Calculated properties

- RuO2 (P42/mnm), +0.5% uniaxial strain along [001]: PW91 DOS within ~0.2 eV of EF 0.579 states/eV per atom, strain-induced change in total energy 0.308 meV atom⁻¹, axial stress under uniaxial loading (tensile positive) 1.988 GPa